Computed values

| Crystal | Case | Theory | Remark | Bader charge of the attacked Al [e] | Bader charge of the leaving O [e] | Bader charge of the molecule's F [e] | Bader charge of the transferred H [e] |
|---|---|---|---|---|---|---|---|
| Al₂O₃ (amorphous) | reaction Al-O + HF → Al-F + H-O of one molecule with one Al-O bond, pre-reactive complex, one site selected for low E_TS: d(Al–O) = 1.85 Å, CN(attacked Al) = 5 O, CN(leaving O) = 3 Al, angles to the bond 92° and 145° | r²SCAN+rVV10 | a learned potential made the glass | 2.51 | -1.61 | -0.82 | 0.70 |